Computed values

Formula & Functional & Remark & Total activation energy for diffusion along [001] [eV] & Minimum activation energy over directions, referenced to bulk diffusion [eV] & Activation energy in the easiest direction minus the bulk value, plus the segregation energy [eV] \\
\hline
GB diffusion of N in bcc Mo (along the Σ5(210)[001] STGB) & r2SCAN & this method missed its lab check; may depend on the cell's width & 0.95 & 0.16 & -2.10 \\